Simulation summary

Crystal  Case  Method  Remark  Log10 of the rate constant of molecular desorption in s⁻¹ (150 °C)
amorphous SiO2 with 4.1 OH/nm²  (cyclopentadienyl)tris(dimethylamido)hafnium adsorbed on a full inhibitor layer of trimethoxy(propyl)silane (bound by Si(nPr)(OMe)3 + H* → SiC5H13O2* + CH4O; 2.8 per nm²), 1.45 nm² cell  transition-state theory on r²SCAN+rVV10  not checked against measurements; one patch of a glass that a learned potential made; the slab has a lower form; with estimated vibrations  12.2